DFT results

We ran r2SCAN+rVV10//rev-vdW-DF2 on the adsorbate cyclo[CH(Si)CHCHCHCH] on a Ti<sub>5</sub>Si<sub>3</sub>(0001) slab with Si and Ti both in the terminating layer (remark: the same calculation in rev-vdW-DF2 missed its lab check; run without spin, with rev-vdW-DF2's change with spin added; the program warned about an electronic state; some starts fell apart, so it may be short-lived) and found that its energy of formation from SiH<sub>4</sub>(g), CH<sub>4</sub>(g) and H<sub>2</sub>(g) is 5.23 eV.

When the initial uptake of Mo(CO)6 after the inhibitor 1,2,4-triazole (100 Pa; a full layer wherever it stays) on bare W(110) versus amorphous Si3N4 with 4.3 NH2 and 4.3 NH per nm² (precursor at 10 Pa) is calculated with transition-state theory on rev-vdW-DF2//r2SCAN+rVV10 (no better than guessing on published processes) (remark: this method missed its lab check on sticking probabilities; first steps on ideal surfaces, not a film's selectivity; one patch of a glass that a learned potential made; the slab has a lower form; this approach missed its lab check on selectivity; uptake on W(110) may be too high), the log10 of the uptake selectivity for W(110) over Si<sub>3</sub>N<sub>4</sub> (ratio of rates) at 150 °C is 12.5.

When a C dangling bond (backed by three Si) near the interface of SiO2 on the polar faces of 4H-SiC (model 3) (0.8 Å into the 4H-SiC from interface 2, the C face, (000-1), of 4H-SiC against SiO2, total charge 0, reaction: C• + H2 → C-H + H) is calculated with HISS (remark: one path at one site in one model; the same calculation in HSE06 missed its lab check), the E<sub>a</sub> (forward) is 0.14 eV, the reverse activation energy is 0.36 eV and the energy difference between final and initial states, E<sub>f</sub> − E<sub>i</sub> is -0.21 eV.

We ran r2SCAN ΔSCF on r2SCAN+rVV10 geometries on a W atom (in F4HOW; bonded to O and 4 F, and to O of the surface) of the adsorbed product of the step O-WF5* + H2O → O-WF4(OH)* + HF (earlier: WF6 binds at O-H and loses F as HF) on α-cristobalite SiO2(101) with 4.9 single silanols per nm² (coverage 0.61 per nm²) (remark: its lab check passed, but had no case like this; its calibration, in a metal, may not carry over; the product may have lower forms; less sure, as electrons probably drifted into a level that the hole pulls down; functionals disagree widely; less sure for a transition metal in a compound) and found that its W 4f7/2 binding energy (referenced to the vacuum level of the adsorbate-free surface, calibrated to one measured line) is 43.27 eV.

We ran optB88-vdW//rev-vdW-DF2 on Al(N(CH<sub>3</sub>)<sub>2</sub>)F<sub>2</sub> adsorbed on Al-terminated Al<sub>3</sub>Ta(110) (remark: the same calculation in rev-vdW-DF2 missed its lab check) and found that its E<sub>ads</sub> (negative if bound) is -2.77 eV and its reaction energy of formation from solid aluminum and the gases CH<sub>4</sub>, NH<sub>3</sub>, HF and H<sub>2</sub> is -4.10 eV.

When P<sub>i</sub> in monoclinic ordered Ga<sub>0.125</sub>Al<sub>0.875</sub>N (#8) (chemically ordered alloy) is calculated with DD-RSH-CAM (remark: this charge state isn't settled), the r<sub>min</sub>(P–N), charge state q = +5 is 1.64 angstrom, the r<sub>min</sub>(P–N), charge state q = +3 is 1.71 angstrom, the r<sub>min</sub>(P–N), charge state q = 0 is 1.62 angstrom and the r<sub>min</sub>(P–N), charge state q = -1 is 1.69 angstrom.

We ran DFT-r2SCAN on Ru on Hf's site in monoclinic HfO2 (P21/c) (charge -2, atom: O with 3 Hf at 2.11 to 2.20 Å and 1 Ru at 2.34 Å, 2.3 Å from the defect) and found that its ground-state partial charge on oxygen from Bader analysis is -1.30 e and its change in O Bader charge relative to the perfect crystal is 0.05 e.

When an α-In2Se3-type monolayer of Ga2Se3 (in a form with sixfold metals and the middle anion centred (AbCaB), on the polar form's lattice) is calculated with DFT (LDA) (remark: not checked against measurements; the gap closes away from the polar form, so it's sensitive to the k-mesh), the E − E<sub>polar</sub> is 339.89 meV per 5-atom cell.